Computed values

V_O near the orthorhombic Hf0.5Zr0.5O2(100)/amorphous Al2O3 interface, 5.9 Å into the orthorhombic Hf0.5Zr0.5O2 from interface 1, total charge 0, reaction: among the atoms of the O vacancy + H2, a step that breaks Zr-H and Hf-H and forms Hf-H by HSE (remark: one path at one site in one model; a more direct path may be much lower; a doubtful saddle; no saddle lies above both ends; not checked against measurements) -> energy at the top of the minimum-energy path relative to the unreacted neutral site and isolated H2 -0.26 eV
oxygen vacancy near the a-La2O3/a-SiO2 interface, 1.8 Å into the amorphous La2O3 from interface 1, total charge 0, reaction: the O vacancy + H2 → 2 H on its cations by RPBE (remark: one path at one site in one model; the top is that of the reactants' approach, before the bond breaks; a lower spin state wasn't relaxed; not checked against measurements) -> energy at the top of the minimum-energy path relative to the unreacted neutral site and isolated H2 0.73 eV
a regular Ga-O bond near the interface of HfO2 on GaN(0001), 0.0 Å into the GaN from interface 1, the Ga face, (0001), of GaN against HfO2, total charge 0, reaction: among the atoms of Ga-O + H2, a step that breaks O-Hf, O-Hf, Hf-O, Hf-O, Hf-H, Hf-O, O-Hf and H-H and forms O-H, O-Hf, Hf-O, O-Hf, Hf-O, Hf-O, Hf-H and Hf-O by r²SCAN (remark: one path at one site in one model; a more direct path may be much lower; may include a change elsewhere in the stack; the top is that of the reactants' approach, before the bond breaks; not checked against measurements) -> energy at the top of the minimum-energy path relative to the unreacted neutral site and isolated H2 1.05 eV
a regular Al-O bond near the interface of SiO2 on the polar faces of Al0.25Ga0.75N, 0.1 Å into the amorphous SiO2 from interface 1, the metal face, (0001), of Al0.25Ga0.75N against SiO2, total charge 0, reaction: Al-O + H2 → Al-H + H-O by HSE (remark: one path at one site in one model; not checked against measurements) -> energy at the top of the minimum-energy path relative to the unreacted neutral site and isolated H2 0.73 eV, energy change from the isolated neutral site and gaseous H2 to the final state 0.62 eV
V_O near the orthorhombic HfO2(100)/amorphous SiO2 interface, 3.0 Å into the orthorhombic HfO2 from interface 1, total charge 0, reaction: among the atoms of the O vacancy + H2, a step that breaks Hf-H and forms Hf-H and Hf-H by RPBE (remark: one path at one site in one model; a more direct path may be much lower; a doubtful saddle; no saddle lies above both ends; not checked against measurements) -> energy at the top of the minimum-energy path relative to the unreacted neutral site and isolated H2 -0.07 eV
oxygen vacancy near the a-La2O3/a-HfO2 interface, 0.5 Å into the amorphous La2O3 from interface 1, total charge 0, reaction: the O vacancy + H2 → 2 H on its cations by r²SCAN (remark: one path at one site in one model; the H2 is bound to the site; a doubtful saddle; no saddle lies above both ends; not checked against measurements) -> energy at the top of the minimum-energy path relative to the unreacted neutral site and isolated H2 0.27 eV